Computed values

1. Mg₃ZnO₄(112̄0) [P3m1], film 4.9 angstroms in thickness: DFT-PBE calculated E_gap 2.26 eV
2. BaSbO₂Cl [Cmcm]: DFT-PBEsol calculated E_gap 2.89 eV
3. LiMnAsO₄(1 0 0) [I4̄], film 5.0 angstroms in thickness: DFT-PBE CBM depth below vacuum 4.15 eV
4. ZrGeO₄(0 0 1) [I4₁/a], film 5.3 angstroms in thickness: DFT-PBE ionization energy 7.37 eV